Calculations on the gas-phase dissociative ionization e⁻ + GaMe2(O2CH) → GaMe(O2CH) + CH3⁺ + 2 e⁻ with PBE0-D3(BJ)//ωB97X-D3(BJ) (remark: not checked against measurements) yield a 0 K thermochemical threshold energy of 13.23 eV.

Calculations on the point defect Ta$_{As}$ in alpha-As$_{2}$Te$_{3}$ (C2/m) (on the 4i site with 6 Te neighbours at a mean 2.87 Å) with DD-RSH-CAM (remark: this charge state isn't settled) yield a d$_{NN}$(Ta–Te) at q = +2 of 2.63 Å, an off-center distance of the Ta dopant, charge state +2 of 0.06 Å, a d$_{NN}$(Ta–As) at q = 0 of 2.70 Å, an off-center distance of the Ta dopant, charge state 0 of 0.58 Å, a d$_{NN}$(Ta–As) at q = -3 of 2.59 Å and an off-center distance of the Ta dopant, charge state -3 of 0.68 Å.

Calculations on the point defect Hf$_{C}$ in 4H-SiC (4H polytype, hexagonal (h) C site, neutral, Hf relaxed off the site, like an interstitial beside a vacancy, 1e20 defects/cm³) with r²SCAN + T-matrix and Boltzmann transport (remark: this method missed its lab check) yield a defect contribution to the mean phonon scattering rate at 2 THz of 11 ns⁻¹, a defect contribution to the mean phonon scattering rate at 3 THz of 790 ns⁻¹, a defect contribution to the mean phonon scattering rate at 4 THz of 230 ns⁻¹, a defect contribution to the mean phonon scattering rate at 6 THz of 130 ns⁻¹, a defect contribution to the mean phonon scattering rate at 8 THz of 250 ns⁻¹ and a defect contribution to the mean phonon scattering rate at 12 THz of 190 ns⁻¹.

Calculations on a C atom (bonded to 2 H, N and C) of intact adsorbed BuNH2 on H/Ru(0001) (1 ML, fcc hollow) (coverage 0.99 per nm²) with r²SCAN ΔSCF on r²SCAN+rVV10 geometries (remark: not checked against measurements; the hole is probably overscreened in this small cell) yield a core-level C 1s binding-energy shift (relative to C bonded to 2 H, N and C in gaseous BuNH2, after adding the adsorbate-free surface's work function) of -0.41 eV and a final-state (screening) part of the C 1s shift (relative to C bonded to 2 H, N and C in gaseous BuNH2, after adding the adsorbate-free surface's work function) of -1.95 eV.